a mean-field microkinetic model on optB88-vdW//rev-vdW-DF2 (worse than guessing on published processes) run on thermal ALD of Ru on Ru(10-11) from Ru(C6H6)(chd), then O2, doses: 10 Pa for 2 s then 100 Pa for 10 s, with 5 s purges, chd: 1,3-cyclohexadiene (remark: this model missed its lab check; the model has no sink for the precursor's carbon, so any that stays limits growth; saturation is unsure, as dense layers rebuild the surface; self-limited growth, with solid RuO2 favoured) finished: net Ru loading per cycle at T = 300 °C = 1.7 atoms/nm²